Calculated properties

formula; space group; system; theory; remark; total spin moment per cell [μB]; largest atomic spin magnetic moment [μB]
Ac₃O₄I; P4/mmm; selenium substituting for iodine (Se_I), 1 out of 4; GGA-PBEsol; -; 0.995; 0.364
TaPtAl intermetallic; F4̄3m; neutral aluminum-on-platinum antisite (Al_Pt), simulation box of 24 atoms; GGA-PBEsol; doubtful: the moment doesn't fit the electron count, so bands are partly filled on this k-mesh; 0.779; 0.100